{"formula": "AlGaPSb", "sg": "P3m1", "case": "Ga_P^{0} (site 1 of 3), 48-atom cell", "xc": "PBEsol", "remark": "doubtful: the moment doesn't fit the electron count, so bands are partly filled on this k-mesh", "total spin magnetic moment of the cell [μB]": 1.333, "maximum site-projected spin moment [μB]": 0.158}
{"formula": "ZnMg3Si2O8", "sg": "P-3m1", "case": "Ga_Si, 1 in 6", "xc": "r²SCAN", "total spin magnetic moment of the cell [μB]": 1, "maximum site-projected spin moment [μB]": 0.115}
{"formula": "zinc-blende GaN", "sg": "F-43m", "case": "Cu substituting for Ga, 1 in 16", "xc": "TASK", "total spin magnetic moment of the cell [μB]": 2, "maximum site-projected spin moment [μB]": 0.716}
{"formula": "GaScY6N8", "sg": "P2/m", "case": "Vac_Y^{0} (site 3 of 4), 32-atom cell", "xc": "r²SCAN", "remark": "doubtful: the moment doesn't fit the electron count, so bands are partly filled on this k-mesh", "total spin magnetic moment of the cell [μB]": 1.949, "maximum site-projected spin moment [μB]": 0.396}
{"formula": "AlV2ScO6", "sg": "R3", "case": "Zn_Al, 1 in 4", "xc": "HISS", "total spin magnetic moment of the cell [μB]": 15, "maximum site-projected spin moment [μB]": 1.680}
{"formula": "RbSe", "sg": "P31m", "case": "Bi_Se (site 2 of 2), 1 in 18", "xc": "PBEsol", "total spin magnetic moment of the cell [μB]": 0.999, "maximum site-projected spin moment [μB]": 0.297}
{"formula": "VBiSrO5", "sg": "P-1", "case": "Cl_O (site 3 of 5), 1 in 20", "xc": "MS1", "total spin magnetic moment of the cell [μB]": 1.001, "maximum site-projected spin moment [μB]": 0.398}
{"formula": "Ga2CoIr", "sg": "Fm-3m", "case": "Ir_Ga^{0}, 32-atom cell", "xc": "r²SCAN", "remark": "doubtful", "total spin magnetic moment of the cell [μB]": 10.28}
{"formula": "CuBC4N4", "sg": "P-43m", "case": "Cd_B, 1 in 4", "xc": "r²SCAN", "total spin magnetic moment of the cell [μB]": 1, "maximum site-projected spin moment [μB]": 0.214}
{"formula": "GaAl2BN4", "sg": "I-4", "case": "Ge substituting for Ga, 1 in 5", "xc": "N12", "remark": "doubtful: the moment doesn't fit the electron count, so bands are partly filled on this k-mesh", "total spin magnetic moment of the cell [μB]": 0.594, "maximum site-projected spin moment [μB]": 0.014}
{"formula": "In3GaP3Sb", "sg": "Amm2", "case": "neutral P-on-Ga antisite, 32-atom cell", "xc": "DD-PBE0", "remark": "doubtful", "total spin magnetic moment of the cell [μB]": 0.500, "maximum site-projected spin moment [μB]": 0.095}
{"formula": "MoWTa2O11", "sg": "R3m", "case": "Zr_Ta (site 2 of 2), 1 in 4", "xc": "LDA", "total spin magnetic moment of the cell [μB]": 0.999, "maximum site-projected spin moment [μB]": 0.215}
{"formula": "BaP2O4H4", "sg": "Ccce", "case": "Cl_O, 1 in 16", "xc": "rVV10", "total spin magnetic moment of the cell [μB]": 1, "maximum site-projected spin moment [μB]": 0.153}
{"formula": "LiNbO3-type ZnGeO3", "case": "Nb_Ge, 1 in 8", "xc": "optPBE-vdW", "total spin magnetic moment of the cell [μB]": 0.921, "maximum site-projected spin moment [μB]": 0.547}
{"formula": "MgZnSe2", "sg": "P1", "case": "Ga substituting for Zn (site 2 of 3), 1 in 6", "xc": "r²SCAN", "remark": "doubtful", "total spin magnetic moment of the cell [μB]": 0.333, "maximum site-projected spin moment [μB]": 0.090}
{"formula": "VFeO4", "sg": "Pnc2", "case": "Ti_Fe, 1 in 4", "xc": "r²SCAN", "remark": "not the ground state", "total spin magnetic moment of the cell [μB]": 14, "maximum site-projected spin moment [μB]": 3.921}